Simulation summary

Task: estimate the DFT-PBEsol result for SnMoO5 [Pm] (remark: doubtful).
Answer: mh* (harmonic average over directions) 2.054 m_e

Task: estimate the revPBE result for Al3PAs2 [P3m1].
Answer: mh* (harmonic average over directions) 0.281 m_e

Q: What does DFT (LDA) give for YLuAl2O6 [P-3m1]?
A: The mh* (harmonic average over directions) is 1.272 m_e.

Q: What does rev-vdW-DF2 give for Sn2Ge2Se3Te [Pm]?
A: The mh* (harmonic average over directions) is 0.301 m_e.

Task: estimate the DFT (LDA) result for ZrSiC2 [P63mc] (+1.5% biaxial strain in the (0001) plane, other dimensions held).
Answer: mh* (harmonic average over directions) 0.845 m_e

Task: estimate the revTPSS result for Cd6HgTe7 [R3m].
Answer: mh* (harmonic average over directions) 0.134 m_e

Task: estimate the TPSS result for an ultrathin sheet of As4Se4BrClI2 (uniaxial Δa/a0 = +0.75%, with a the shortest lattice vector).
Answer: mh* (harmonic average over directions) 1.016 m_e

Task: estimate the GLLB-SC result for an ultrathin sheet of ordered W0.5Mo0.5O3.
Answer: mh* (harmonic average over directions) 1.345 m_e

Q: What does DFT-PBEsol give for PbSnO3 [Imma]?
A: The mh* (harmonic average over directions) is 1.549 m_e.

Task: estimate the optB88-vdW result for GaAl2As3 [Imm2] (-1.2% strain applied along the [100] axis).
Answer: mh* (harmonic average over directions) 0.188 m_e

Task: estimate the DFT (r2SCAN) result for YScIn2N4 [Pm] (-1.5% biaxial strain in the (001) plane).
Answer: mh* (harmonic average over directions) 0.613 m_e, strain energy 8.074 meV atom⁻¹ and avg. in-plane stress (+ = tension) -6.568 GPa

Q: What does DFT-PBE give for Hf3S4Se2 [Cm]?
A: The mh* (harmonic average over directions) is 0.310 m_e.

Q: What does DFT (LDA) give for TiWO5 [I4mm] (remark: doubtful)?
A: The mh* (harmonic average over directions) is 1.384 m_e.

Task: estimate the DFT-PBEsol result for ZrSi2O6 [C222] (1.5 GPa) (remark: doubtful).
Answer: mh* (harmonic average over directions) 1.925 m_e

Q: What does DFT-PBE give for defect chalcopyrite CdGa2Se4 (biaxially strained by +1.5% in the (110) plane)?
A: The mh* (harmonic average over directions) is 0.325 m_e, the strain energy is 2.190 meV atom⁻¹ and the avg. in-plane stress (+ = tension) is 0.979 GPa.

Q: What does WC give for α-AlF3 [R-3c] (at 4 GPa) (remark: doubtful)?
A: The mh* (harmonic average over directions) is 8.328 m_e.

Q: What does DFT-PBE give for Ga3AlPAs3 [Amm2] (+1.6% [010] uniaxial strain, lateral dimensions fixed)?
A: The mh* (harmonic average over directions) is 0.115 m_e, the strain energy is 2.163 meV atom⁻¹ and the uniaxial stress (tension positive) is 1.993 GPa.

Q: What does DFT-PBEsol give for Ga5AlAs6 [P3m1] (biaxially strained by -2.4% in the (0001) plane)?
A: The mh* (harmonic average over directions) is 0.116 m_e, the strain energy is 14.35 meV atom⁻¹ and the avg. in-plane stress (+ = tension) is -4.252 GPa.

Q: What does rev-vdW-DF2 give for ordered W0.5Mo0.5Te2 [P-6m2] (+4.5% biaxial (0001) strain at constant perpendicular cell length) (remark: doubtful)?
A: The mh* (harmonic average over directions) is 1.095 m_e and the strain energy is 45.85 meV atom⁻¹.

Q: What does DFT (LDA) give for GeSi11 [P3m1]?
A: The mh* (harmonic average over directions) is 0.239 m_e.

Task: estimate the DFT (LDA) result for ferroelectric LiNbO3 (-2% strain applied along the [1-100] axis).
Answer: mh* (harmonic average over directions) 1.819 m_e

Task: estimate the GLLB-SC result for Si3CO8 [C2] (biaxially strained by -1.5% in the (001) plane).
Answer: mh* (harmonic average over directions) 2.578 m_e

Q: What does mBJ give for Zn2SiGeN4 [Pc] (biaxially strained by +2% in the (001) plane)?
A: The mh* (harmonic average over directions) is 1.253 m_e.

Task: estimate the DFT (r2SCAN) result for ScPb2BiO6 [Pmm2] (remark: doubtful: the gap is so narrow that the bands may be inverted).
Answer: mh* (harmonic average over directions) 0.648 m_e

Task: estimate the DFT-PBE result for ordered Sn0.2Si0.8C [R3m].
Answer: mh* (harmonic average over directions) 0.611 m_e

Q: What does GLLB-SC give for KYSn2O6 [Amm2] (at 5 GPa)?
A: The mh* (harmonic average over directions) is 1.823 m_e.

Task: estimate the DFT (r2SCAN) result for Mg4Zn3O7 [R-3m] (biaxially strained by -1.2% in the (0001) plane).
Answer: mh* (harmonic average over directions) 1.275 m_e, strain energy 3.357 meV atom⁻¹ and avg. in-plane stress (+ = tension) -4.817 GPa

Task: estimate the DFT-PBEsol result for Mg3NCl3 [Pm-3m] (remark: doubtful).
Answer: mh* (harmonic average over directions) 0.632 m_e

Q: What does DFT-PBEsol give for GeSiN2O [P21] (-1.5% biaxial strain in the (100) plane) (remark: doubtful)?
A: The mh* (harmonic average over directions) is 1.978 m_e.

Q: What does DFT-PBE give for ordered CdTe0.5Se0.5 [Cm] (-3% strain applied along the [010] axis)?
A: The mh* (harmonic average over directions) is 0.125 m_e, the strain energy is 3.937 meV atom⁻¹ and the uniaxial stress (tension positive) is -1.249 GPa.

Q: What does DFT (LDA) give for LiInPI [R3m] (lattice parameters set to LiInPBr values)?
A: The mh* (harmonic average over directions) is 0.488 m_e.

Q: What does optB88-vdW give for monoclinic HfO2 (+1.8% shear deformation between [001] and [010]) (remark: doubtful)?
A: The mh* (harmonic average over directions) is 2.235 m_e.